Computed values

* OH adsorbed on Mo(110) in the presence of 1.7 preadsorbed ethylbenzene molecules per nm², 1.75 nm² cell, PhEt: ethylbenzene: rev-vdW-DF2 (remark: this method missed its lab check on clean surfaces; the search may have missed a lower arrangement of the layer; the clean surface's cell may differ in width) change in adsorption energy from the clean surface (positive if weaker) 0.18 eV
* Cl-precovered Rh(111) (6.0 Cl per nm²) with adsorbed HCOOH, simulation cell of 1.01 nm² in the surface plane: r²SCAN+rVV10//rev-vdW-DF2 (remark: the same calculation in rev-vdW-DF2 missed its lab check on clean surfaces; an adsorbed state may be short-lived; the slab's lower magnetic state isn't used) change in adsorption energy from the clean surface (positive if weaker) 0.01 eV
* HI* on Al/Ni-terminated NiAl(110) precovered with 4.3 I*/nm², simulation cell of 0.94 nm² in the surface plane: optB88-vdW//rev-vdW-DF2 (remark: the same calculation in rev-vdW-DF2 missed its lab check on clean surfaces; an adsorbed state may be short-lived; it binds differently on the clean surface) change in adsorption energy from the clean surface (positive if weaker) 0.11 eV
* O2 adsorbed on Ru(10-15) precovered with 5.9 C2H5 per nm², 1.35 nm² cell: optB88-vdW//rev-vdW-DF2 (remark: the same calculation in rev-vdW-DF2 missed its lab check on clean surfaces; it may split as it lands; an adsorbed state may be short-lived; the layer has a lower arrangement that the search missed; the search may have missed a lower arrangement of the layer) change in adsorption energy from the clean surface (positive if weaker) 0.75 eV
* Al(acac)(CH3) adsorbed on Al-terminated θ-CuAl2(001) precovered with 10.9 O per nm², 1.46 nm² cell, acac: acetylacetonate: r²SCAN+rVV10//rev-vdW-DF2 (remark: the same calculation in rev-vdW-DF2 missed its lab check on clean surfaces; the surface itself rearranges; the layer rearranges into a lower form than its reference; the layer has a lower arrangement that the search missed; may include a further rebuilding of the surface; it binds differently on the clean surface) change in adsorption energy from the clean surface (positive if weaker) -0.09 eV
* H2 adsorbed on Ir(111) precovered with 1.9 acac per nm², 1.61 nm² cell, acac: acetylacetonate: r²SCAN+rVV10//rev-vdW-DF2 (remark: the same calculation in rev-vdW-DF2 missed its lab check on clean surfaces; an adsorbed state may be short-lived; the clean surface's cell may differ in width) change in adsorption energy from the clean surface (positive if weaker) -0.04 eV